First-principles data

Q: What does r2SCAN meta-GGA give for the (100) facet of K₂MnI₅ [#107] (d_slab = 8.3 Å)?
A: The magnetic moment is 0.50 μB per atom.

Q: What does HSE06 hybrid DFT give for a Bi_Ge center (site 3 of 3) in Sn₂Ge₃Te₅ [#160] (16.7% Bi doping)?
A: The theoretical gap between filled and empty levels is 0.000 eV.

Task: estimate the HSE12s result for the (010) surface of CdHg2SeTe2 [Cmc21] (11.7 Å film).
Answer: electron affinity 4.29 eV

Q: What does optB88-vdW give for a neutral Rh-on-Si antisite in Ti2Rh5Si [Pbam] (32-atom cell)?
A: The density of states within about 0.4 eV of the Fermi level is 0.560 states/eV per atom.